Calculated properties

Q: What does r²SCAN give for an O atom (bonded to 2 In and 1 Ga; 3.87 Å from the defect) at an O vacancy holding one H (charge +1; as H on metal; the missing O was bonded to 2 In and 1 Ga; nearest metals Ga at 1.8 Å, In at 2.3 Å, In at 2.4 Å, Ga at 3.3 Å and Zn at 3.4 Å) in low-density a-InGaZnO4 model with ρ = 4.75 g·cm⁻³ (remark: not checked against measurements; a learned potential made the glass; without the cell's charged background, about 0.2 eV higher per unit of positive charge; with the core hole its sign may differ)?
A: The initial-state O 1s core-level binding energy shift relative to the O average in the defect-free film is 0.06 eV and the initial-state O 1s core-level binding energy shift relative to the same atom in the defect-free structure is 0.18 eV.